Formula	Case	Functional	Remark	Energy of reaction for infinitely separated reactants and products [eV]	Energy of the adsorbed products relative to the separated reactants [eV]	Energy required to desorb the volatile reaction product [eV]
β-Si$_3$N$_4$(0001) with 6.0 × 10¹⁴ NH$_2$/cm² and 6.0 × 10¹⁴ NH/cm²	etch step (*N)ZrF3 + HF(g) → *NH + ZrF4(g) (HF breaking the last Zr-N back bond; once the site has reacted with 2 HF; Zr in place of the reacting Si atom; the site also has a dative bond to *NH2), cell area 1.50 nm²	r2SCAN+rVV10	not checked against measurements	0.34	-1.67	2.01